formula & symmetry & case & theory & reflectivity R(λ = 589 nm) [%] & n at 589 nm & extinction coefficient κ (λ = 589 nm) & n at 193 nm & extinction coefficient κ (λ = 193 nm) \\
\hline
Al3 Fe5 & No. 65 & uniaxial strain ∥ [001]: +1.5%, transverse dimensions constant & GGA-PBEsol & 57.92 & 3.260 & 3.583 & 1.844 & 1.971 \\